## In-Ga-Zn oxide (amorphous, 3:1:2 metal atomic ratio), O atom (bonded to 4 In at 2.12 to 2.26 Å), no defects, quench #7
r2SCAN with semicore states results
remark: such values missed their lab check; a learned potential made the glass
¹⁷O NMR quadrupolar coupling parameter C_Q: -1.48 MHz

## InGaZnO4 in P2/m, vacancy of O next to interstitial H, Ga and Zn ordered in rows, charge +1, on the O site with 2 Ga at 1.88 to 2.15 Å and 2 Zn at 1.97 Å, atom: Zn with 4 O at 1.96 to 2.20 Å, 2.0 Å from the defect
PBEsol ΔSCF on r2SCAN geometries results
remark: such values missed their lab check, which had only other elements
Zn 2p binding energy shift with respect to the pristine bulk: 0.80 eV